{"formula": "a-SiO₂ (4.1 OH/nm²)", "case": "reaction O-H* + Ru(cymene)(chd) → O-Ru(cymene)(chd·H)* (Ru(cymene)(chd) = (1,3-cyclohexadiene)(p-cymene)ruthenium) at a full inhibitor layer of bis(dimethylamino)dimethylsilane (bound by SiMe2(NMe2)2 + H* → SiC4H12N* + C2H7N; 2.1 per nm²), less one molecule per cell,, A = 1.45 nm², P = 10 Pa", "xc": "transition-state theory on r2SCAN+rVV10", "remark": "not checked against measurements; one patch of a glass that a learned potential made; the reference layer relaxed to a lower form; the slab has a lower form; with estimated vibrations", "Arrhenius parameter Ea for the rate constant from the adsorbed state at 250 °C [eV]": 0.92, "log10 of the attempt frequency for reaction from the adsorbed state in s⁻¹ at 250 °C": 12.0, "log10 of the first-order rate constant for reaction of the adsorbed species, in s⁻¹, at 250 °C": 3.1, "log10 of the backward rate constant (s⁻¹) at 250 °C": 11.2, "lg(rf / s⁻¹) per site, reverse reaction excluded, T = 250 °C": -3.7}